First-principles data

According to r2SCAN+U, Cs2UI4F2 [C2/m] has a nearest neighbours (U–F) of 2.04 Å, a nearest neighbours (U–I) of 3.11 Å and a nearest neighbours (Cs–I) of 3.93 Å.
At the DFT (r2SCAN) level, Nb3 Te2 [P2₁/m] shows a nearest neighbours (Nb–Te) of 2.81 Å and a nearest neighbours (Nb–Nb) of 2.84 Å.
At the DFT (r2SCAN) level, Ag6Zn6In [Immm] shows a nearest neighbours (Zn–Zn) of 2.57 Å, a nearest neighbours (Ag–Zn) of 2.74 Å and a nearest neighbours (Ag–In) of 3.01 Å.
At the DFT (r2SCAN) level, As4 Ni1 Ru3 [Pm] shows a nearest neighbours (Ni–As) of 2.39 Å and a nearest neighbours (Ru–As) of 2.40 Å.
At the DFT (r2SCAN) level, B1 S3 Y4 [Cmmm] shows a nearest neighbours (Y–B) of 2.58 Å and a nearest neighbours (Y–S) of 2.76 Å.
According to DFT (r2SCAN), SrZn2Si2 [P4/nmm] has a nearest neighbours (Zn–Si) of 2.45 Å and a nearest neighbours (Sr–Si) of 3.25 Å.
According to DFT (r2SCAN), CaPdP [Pmc21] has a nearest neighbours (Pd–P) of 2.28 Å and a nearest neighbours (Ca–P) of 2.98 Å.
According to DFT (r2SCAN), Tl2Cd3F8 [C2/m] has a nearest neighbours (Cd–F) of 2.21 Å and a nearest neighbours (Tl–F) of 2.63 Å.
According to r2SCAN+rVV10, C₁₅H₁₁IO₄ [P1̄] has a nearest neighbours (C–H) of 1.08 Å, a nearest neighbours (C–O) of 1.21 Å, a nearest neighbours (C–C) of 1.37 Å and a nearest neighbours (C–I) of 2.10 Å.
According to DFT (r2SCAN), strontium hafnate [P4/mbm] has a nearest neighbours (Hf–O) of 2.08 Å and a nearest neighbours (Sr–O) of 2.63 Å.
According to r2SCAN+rVV10, Cu3(SeO3)2Br2 [C2/m] has a nearest neighbours (Se–O) of 1.67 Å, a nearest neighbours (Cu–O) of 1.91 Å and a nearest neighbours (Cu–Br) of 2.37 Å.
At the DFT (r2SCAN) level, Ca2 Mg1 Pt3 Zn4 [P4̄m2] shows a nearest neighbours (Pt–Zn) of 2.50 Å, a nearest neighbours (Mg–Zn) of 2.64 Å and a nearest neighbours (Ca–Pt) of 3.04 Å.
At the r2SCAN+rVV10 level, Br7 K2 Rb1 Sn2 [Imm2] shows a nearest neighbours (Sn–Br) of 2.67 Å, a nearest neighbours (K–Br) of 3.04 Å and a nearest neighbours (Rb–Br) of 3.72 Å.
At the DFT (r2SCAN) level, Ba2PtTiO6 [Fm-3m] shows a nearest neighbours (Ti–O) of 1.98 Å, a nearest neighbours (Pt–O) of 2.03 Å and a nearest neighbours (Ba–O) of 2.83 Å.
According to DFT (r2SCAN), Ag2 Zn1 Zr1 [F4̄3m] has a nearest neighbours (Ag–Ag) of 2.83 Å, a nearest neighbours (Zr–Ag) of 2.83 Å and a nearest neighbours (Zr–Zn) of 2.83 Å.
According to DFT (r2SCAN), Ag3 Cs4 Cu1 F12 [Im3̄m] has a nearest neighbours (Cu–F) of 1.92 Å, a nearest neighbours (Ag–F) of 2.19 Å and a nearest neighbours (Cs–F) of 3.10 Å.
According to DFT (r2SCAN), H1 Po1 Y1 [P6̄m2] has a nearest neighbours (Y–H) of 2.35 Å and a nearest neighbours (Y–Po) of 3.21 Å.
According to r2SCAN+rVV10, Pt1 Te12 V5 [Cm] has a nearest neighbours (V–Te) of 2.64 Å and a nearest neighbours (Pt–Te) of 2.69 Å.
According to DFT (r2SCAN), LiHf2Al9 [P4/mmm] has a nearest neighbours (Al–Al) of 2.80 Å, a nearest neighbours (Li–Al) of 2.80 Å and a nearest neighbours (Hf–Al) of 2.86 Å.
According to DFT (r2SCAN), Nb5 Sc1 [Cmmm] has a nearest neighbours (Nb–Nb) of 2.73 Å and a nearest neighbours (Sc–Nb) of 2.96 Å.
At the DFT (r2SCAN) level, Al1 Fe1 Mn1 Ti1 [F4̄3m] shows a nearest neighbours (Mn–Al) of 2.61 Å and a nearest neighbours (Ti–Fe) of 2.61 Å.
According to r2SCAN+U, Co1 Mg1 Mn3 O8 [R3̄m] has a nearest neighbours (Mn–O) of 1.90 Å, a nearest neighbours (Co–O) of 2.08 Å and a nearest neighbours (Mg–O) of 2.10 Å.
According to r2SCAN+rVV10, O1 Rb2 S3 U1 [Immm] has a nearest neighbours (U–O) of 2.09 Å, a nearest neighbours (U–S) of 2.48 Å and a nearest neighbours (Rb–S) of 3.36 Å.
According to r2SCAN+U+rVV10, Cl1 H1 O1 V1 [R3m] has a nearest neighbours (O–H) of 0.97 Å, a nearest neighbours (V–O) of 2.16 Å and a nearest neighbours (V–Cl) of 2.50 Å.
At the r2SCAN+rVV10 level, Ba6 F1 N1 Sn2 [Fm3̄m] shows a nearest neighbours (Ba–N) of 2.67 Å, a nearest neighbours (Ba–F) of 2.83 Å and a nearest neighbours (Ba–Sn) of 3.89 Å.
At the r2SCAN+rVV10 level, P2 Se1 Te3 Y6 [C2/m] shows a nearest neighbours (Y–P) of 2.73 Å, a nearest neighbours (Y–Se) of 2.87 Å and a nearest neighbours (Y–Te) of 3.07 Å.
According to DFT (r2SCAN), Al1 B8 Nb1 Ti2 [P6/mmm] has a nearest neighbours (B–B) of 1.75 Å, a nearest neighbours (Ti–B) of 2.34 Å, a nearest neighbours (Al–B) of 2.38 Å and a nearest neighbours (Nb–B) of 2.44 Å.
At the DFT (r2SCAN) level, Al5 Fe4 Ir1 [Pmmm] shows a nearest neighbours (Fe–Al) of 2.48 Å and a nearest neighbours (Ir–Al) of 2.61 Å.
According to r2SCAN+U+rVV10, Cl6 Co1 Mg2 [P3̄1m] has a nearest neighbours (Co–Cl) of 2.46 Å and a nearest neighbours (Mg–Cl) of 2.49 Å.
According to DFT (r2SCAN), Al1 Co2 Fe1 [P4/mmm] has a nearest neighbours (Co–Fe) of 2.43 Å and a nearest neighbours (Co–Al) of 2.49 Å.
At the DFT (r2SCAN) level, Au1 P2 Sc1 [P4/nmm] shows a nearest neighbours (Au–Au) of 2.64 Å, a nearest neighbours (P–P) of 2.64 Å, a nearest neighbours (Au–P) of 2.73 Å and a nearest neighbours (Sc–P) of 2.76 Å.
At the r2SCAN+rVV10 level, Ag2PbF6 [P-1] shows a nearest neighbours (Ag–F) of 2.05 Å and a nearest neighbours (Pb–F) of 2.39 Å.